## disordered RuO2 layer on Ru(0001), with 3.8 OH per nm² (a model of ruthenium's native oxide), reaction [C4H12NSi]* + Ru(EtCp)2 → EtCp* + [C4H12NSi]Ru(EtCp)* (Ru(EtCp)2 = bis(ethylcyclopentadienyl)ruthenium) at a full inhibitor layer of bis(dimethylamino)dimethylsilane (bound by SiMe2(NMe2)2 + H* → SiC4H12N* + C2H7N; 1.9 per nm²), less one molecule per cell,, 1.57 nm² cell, gas at 10 Pa
transition-state theory on r²SCAN+rVV10 results
remark: not checked against measurements; a structure isn't fully relaxed; from a constrained structure, not a true saddle; its electronic state is in doubt; one patch of a glass that a learned potential made; the final products' energy is unknown; with estimated vibrations
log10 of the net turnover frequency in s⁻¹ at 150 °C, neglecting competing reactions: -51.2
log10 of the net turnover frequency in s⁻¹ at 250 °C, neglecting competing reactions: -41.6
log10 of the net turnover frequency in s⁻¹ at 350 °C, neglecting competing reactions: -35.0

## 2×1 reconstruction of the Si₀.₅Ge₀.₅ (100) surface terminated with one hydrogen per dimerized atom, reaction Si3H8 → SiH(SiH3)2* + H* (opening one of the surface's Si-Ge bonds), 1.22 nm² surface unit cell, gas-phase pressure of 10 Pa
transition-state theory on optB88-vdW//r²SCAN+rVV10 results
remark: r2SCAN+rVV10 missed its lab check on sticking probabilities; one random arrangement of the alloy; with estimated vibrations
log10 of the net turnover frequency in s⁻¹ at 150 °C, neglecting competing reactions: -15.7
log10 of the net turnover frequency in s⁻¹ at 250 °C, neglecting competing reactions: -12.6
log10 of the net turnover frequency in s⁻¹ at 350 °C, neglecting competing reactions: -10.5
log10 of the net turnover frequency in s⁻¹ at 450 °C, neglecting competing reactions: -9.2

## clean distorted cubic-phase TaN(100), reaction Hf(NMe2)4 → C8H23HfN4* + H* (by C-H scission, on the surface's metal atoms; Hf(NMe2)4 = tetrakis(dimethylamido)hafnium) at a full inhibitor layer of ethanol (bound by EtOH → C2H5O* + ½ H2; 7.8 per nm²), 1.54 nm² surface unit cell, gas-phase pressure of 10 Pa
transition-state theory on optB88-vdW//r²SCAN+rVV10 results
remark: not checked against measurements; from a constrained structure, not a true saddle; its electronic state is in doubt; the ideal slab's distortion is peculiar to this cell; with estimated vibrations
log10(k/s⁻¹) from the adsorbed state at 250 °C: -41.6

## bare W(110) slab, reaction Mo(cht)(CO)3 → C10H7MoO3* + H* (by C-H scission; Mo(cht)(CO)3 = tricarbonyl(cycloheptatriene)molybdenum) at a full inhibitor layer of butanethiol (bound by BuSH → C4H9S* + ½ H2; 6.1 per nm²), cell footprint 1.48 nm²
r²SCAN+rVV10 results
remark: not checked against measurements; from a constrained structure, not a true saddle; the inhibitors move aside, over an unknown barrier
transition-state energy referenced to the reactants at infinite separation: 6.72 eV
inhibitor-induced shift in transition-state energy (inhibited minus uninhibited surface, each at its best site): 12.83 eV

## hydroxylated (1̄11) surface of monoclinic HfO₂ with terminal and bridging OH coverages of 2.3 and 2.3 nm⁻², respectively, reaction O-H* + HfCl4 → O-HfCl3* + HCl at a full inhibitor layer of (dimethylamino)trimethylsilane (bound by SiMe3(NMe2) + H* → SiC3H9* + C2H7N; 3.1 per nm²), cell footprint 1.31 nm²
ωB97M-V//r²SCAN+rVV10 results
remark: not checked against measurements; other bonds change too
reaction energy to the fully separated products, referenced to the separated reactants: 0.41 eV

## native cobalt oxide, modelled as wurtzite CoO(0001) with 5.7 bridging OH/nm², reaction Ru(tmm)(CO)3 → C7H5O3Ru* + H* (by C-H scission; Ru(tmm)(CO)3 = tricarbonyl(trimethylenemethane)ruthenium) at a full inhibitor layer of ethanol (bound by EtOH + OH* → C2H5O* + H2O; 5.7 per nm²), cell footprint 1.40 nm²
r²SCAN+rVV10 results
remark: not checked against measurements; the inhibitors move aside, over an unknown barrier
reaction energy from the separated reactants to the adsorbed products: 2.44 eV

## methylated a-SiO₂ representing SiOCH, with surface densities of 2.8 nm⁻² for Si-CH₃ and 1.4 nm⁻² for OH, reaction C4H11O3Si* + H2 → Si(nBu)(OH)3 + H* at a full inhibitor layer of butyltrihydroxysilane (bound by Si(nBu)(OH)3 → SiC4H11O3* + H*; 2.8 per nm²), 1.45 nm² surface unit cell, gas-phase pressure of 10 Pa
transition-state theory on r²SCAN+rVV10 results
remark: this method missed its lab check on layers' densities and losses; one patch of a glass that a learned potential made; the slab may have a lower form
log10 of the net turnover frequency in s⁻¹ at 150 °C, neglecting competing reactions: -27.8
log10 of the net turnover frequency in s⁻¹ at 250 °C, neglecting competing reactions: -22.0
log10 of the net turnover frequency in s⁻¹ at 350 °C, neglecting competing reactions: -18.0
log10 of the net turnover frequency in s⁻¹ at 450 °C, neglecting competing reactions: -15.2

## bare TiN(100), reaction SiH3(NSi2H6) → SiH3* + NSi2H6* at a full inhibitor layer of butanethiol (bound by BuSH → C4H9S* + ½ H2; 5.6 per nm²), 1.78 nm² cell, gas at 10 Pa
transition-state theory on r²SCAN+rVV10 results
remark: not checked against measurements; from a constrained structure, not a true saddle; the final products' energy is unknown; the inhibitors move aside, over an unknown barrier; the reference layer relaxed to a lower form; with estimated vibrations
log10 of the net turnover frequency in s⁻¹ at 150 °C, neglecting competing reactions: -55.3
log10 of the net turnover frequency in s⁻¹ at 250 °C, neglecting competing reactions: -45.4
log10 of the net turnover frequency in s⁻¹ at 350 °C, neglecting competing reactions: -38.7

## bare Cu(111) slab, reaction C2H5S* → C2H5* + S* at a full inhibitor layer of diethyl disulfide (bound by Et2S2 → 2 C2H5S*; 2.7 per nm²), cell footprint 1.48 nm²
RPBE//r²SCAN+rVV10 results
remark: r2SCAN+rVV10 missed its lab check on layers' densities and losses
kinetic barrier: 1.39 eV

## adsorbate-free amorphous Al₂O₃, reaction SiMe3(NMe2) → SiC4H12N* + CH3* (SiMe3(NMe2) = (dimethylamino)trimethylsilane), 1.11 nm² surface unit cell, gas-phase pressure of 10 Pa
transition-state theory on HSE06-D3(BJ)//r²SCAN+rVV10 results
remark: r2SCAN+rVV10 missed its lab check on sticking probabilities; one patch of a glass that a learned potential made; the product can fall back, so it assumes a further step that takes 1 s
log10 of the net turnover frequency in s⁻¹ at 150 °C, neglecting competing reactions: 0.9
log10 of the net turnover frequency in s⁻¹ at 250 °C, neglecting competing reactions: 2.9
log10 of the net turnover frequency in s⁻¹ at 350 °C, neglecting competing reactions: 3.7
log10 of the net turnover frequency in s⁻¹ at 450 °C, neglecting competing reactions: 1.8

## hydroxylated hexagonal La2O3(0001), with 10.0 OH per nm², reaction MoCl5 → MoCl4* + Cl*, 1.20 nm² cell
r²SCAN+rVV10 results
remark: not checked against measurements; other bonds change too; the slab has a lower form; the surface has many forms, and lower ones may exist
reaction energy from the separated reactants to the adsorbed products: -4.45 eV

## bare Mo(110), reaction Ru(cymene)(chd) → Ru(chd)* + cymene* (Ru(cymene)(chd) = (1,3-cyclohexadiene)(p-cymene)ruthenium), 1.12 nm² cell
r²SCAN+rVV10 results
remark: this method missed its lab check on barriers; a higher saddle may lie on the way; crowded by its periodic images
transition-state energy referenced to the reactants at infinite separation: -2.70 eV

## Cl- and NH-capped β-Si₃N₄(0001) (6.0 and 6.0 sites/nm², respectively), reaction Cl* + MoF6 → F* + MoF5Cl, 1.50 nm² surface unit cell, gas-phase pressure of 10 Pa
transition-state theory on rev-vdW-DF2//r²SCAN+rVV10 results
remark: this method missed its lab check on sticking probabilities; with estimated vibrations
log10 of the net turnover frequency in s⁻¹ at 150 °C, neglecting competing reactions: -19.9
log10 of the net turnover frequency in s⁻¹ at 250 °C, neglecting competing reactions: -16.2
log10 of the net turnover frequency in s⁻¹ at 350 °C, neglecting competing reactions: -13.6
log10 of the net turnover frequency in s⁻¹ at 450 °C, neglecting competing reactions: -11.7

## a-Ta₂O₅ (4.7 OH/nm²) bearing O-MoO₂Br* from O-H* + MoO₂Br₂ → O-MoO₂Br* + HBr, reaction MoO2Br* + H2 → MoHOBr(OH)*, 1.27 nm² surface unit cell, gas-phase pressure of 10 Pa
transition-state theory on r²SCAN+rVV10 results
remark: not checked against measurements; one patch of a glass that a learned potential made; the precursor's own reaction is doubtful; the reference surface relaxed to a lower form; the slab has a lower form; with estimated vibrations
log10 of the forward prefactor in s⁻¹ at 250 °C, with the adsorbed state as the initial state: 9.9
log10(k/s⁻¹) from the adsorbed state at 250 °C: -4.9

## bare Ru(0001) slab, reaction [C5H9O2]* + HfCl4 → Cl* + [C5H9O2]HfCl3* at a full inhibitor layer of pivalic acid (bound by tBuCOOH → C5H9O2* + ½ H2; 3.8 per nm²), 1.57 nm² surface unit cell, gas-phase pressure of 10 Pa
transition-state theory on rev-vdW-DF2//r²SCAN+rVV10 results
remark: not checked against measurements; from a constrained structure, not a true saddle; the top may be a constrained point on the way into the layer; with estimated vibrations
log10(k/s⁻¹) from the adsorbed state at 250 °C: 1.4

## bare Pt(111) slab, reaction MoO2(acac)2 → MoO(acac)2* + O* (MoO2(acac)2 = bis(acetylacetonato)dioxomolybdenum), 1.67 nm² surface unit cell, gas-phase pressure of 10 Pa
transition-state theory on rev-vdW-DF2//r²SCAN+rVV10 results
remark: this method missed its lab check on sticking probabilities; a higher saddle may lie on the way; an unconfirmed saddle; its electronic state is in doubt; with estimated vibrations
log10(k/s⁻¹) from the adsorbed state at 250 °C: 3.8

## Si(100)-(2×1), with one NH2 and one H on each dimer, and every NH2 on the same side of the row, reaction Si-H* + MoOCl4 → Si-(MoOCl4·H)*, 1.18 nm² cell, gas at 10 Pa
transition-state theory on HSE06-D3(BJ)//r²SCAN+rVV10 results
remark: r2SCAN+rVV10 missed its lab check on sticking probabilities; an electron probably moves on adsorption; the product can fall back, so it assumes a further step that takes 1 s; with estimated vibrations
log10 of the net turnover frequency in s⁻¹ at 150 °C, neglecting competing reactions: -9.0
log10 of the net turnover frequency in s⁻¹ at 250 °C, neglecting competing reactions: -7.5
log10 of the net turnover frequency in s⁻¹ at 350 °C, neglecting competing reactions: -6.9
log10 of the net turnover frequency in s⁻¹ at 450 °C, neglecting competing reactions: -7.7

## (0001) facet of wurtzite-type ZnO bearing 5.6 bridging hydroxyl (OH) groups per square nanometer, reaction [C6H5N]H* + Ru(EtCp)2 → [C6H5N]Ru(EtCp)* + EtCpH (Ru(EtCp)2 = bis(ethylcyclopentadienyl)ruthenium) at a full inhibitor layer of aniline (bound by aniline + OH* → C6H6N* + H2O; 4.9 per nm²), less one molecule per cell,, 1.44 nm² surface unit cell, gas-phase pressure of 10 Pa
transition-state theory on r²SCAN+rVV10 results
remark: not checked against measurements; from a constrained structure, not a true saddle; the final products' energy is unknown; the polar slab has an unscreened field; with estimated vibrations
log10 of the net turnover frequency in s⁻¹ at 150 °C, neglecting competing reactions: -69.1
log10 of the net turnover frequency in s⁻¹ at 250 °C, neglecting competing reactions: -56.0
log10 of the net turnover frequency in s⁻¹ at 350 °C, neglecting competing reactions: -47.1